Calculated properties

ZnCrF6 (R-3) by LDA+SOC => magnetic moment 0.25 μB per atom
V2MoS5Te (P3m1) by PBEsol+DMFT => largest lasting moment of a d shell in the paramagnet 0.668 μB, largest instantaneous moment of a d shell 1.916 μB, mass enhancement of the quasiparticles 1.569
4H-tin disulfide (P63mc), biaxially strained by +2% in the (0001) plane by r2SCAN+rVV10 => volume 23.6 Å³ per atom
Al4NAs2Bi (I-4) by vdW-DF3-opt2 => density of states within about 0.2 eV of the Fermi level 0.123 states/eV per atom
AgAl7 (Fm-3m) by PET-OMat-S (machine-learned potential) (remark: without LO-TO splitting) => highest zone-center phonon 308 cm⁻¹
Co2Al2Si (P-3m1) by PBEsol+DMFT => calculated band gap 0.00 eV
BaScGeF (P4/nmm), biaxially strained by -1% in the (110) plane by DD-r2SCANH => calculated band gap 1.58 eV
ordered Sc0.4In0.2Al0.2Ga0.2N (Cm) by SCAN+rVV10 => volume 10.6 Å³ per atom
ordered In0.5Al0.5P0.5As0.5 (Pmm2) by GW (G0W0 from HSE06) => calculated smallest direct gap 1.896 eV
GaAl2BN4 (I-4) by HSE06 => calculated band gap 4.36 eV
InGaAl4N3P3 (Cm), +3% strain applied along the [100] axis by r2SCAN0+SOC => calculated smallest direct gap 1.857 eV, energy relative to the unstrained cell 7.884 meV/atom, uniaxial stress, positive in tension 5.439 GPa
Sr6S5Te (C2/m) by PET-OMAD-S (machine-learned potential) => lowest optical phonon at the zone centre (negative if imaginary) 78.50 cm⁻¹
chalcopyrite copper gallium sulfide, -3% strain applied along the [110] axis by HSE06 => mean transverse strain 0.853 %
WCoPt (Imm2), -2% strain applied along the [010] axis by PBEsol => density of states within about 0.2 eV of the Fermi level 0.767 states/eV per atom, mean Fermi velocity 3.944 10⁵ m/s, energy relative to the unstrained cell 3.634 meV/atom, uniaxial stress, positive in tension -4.361 GPa
LaYGeSe (R3m) by r2SCAN => lattice constant a 4.265 Å, lattice constant c 21.02 Å, density 5.708 g/cm³, mean distance to the nearest neighbour 2.968 Å
MgSeS (Cm) by HSE06 => energy of mixing from MgSe2 and MgS2 in the R-3m structure 19.89 meV/atom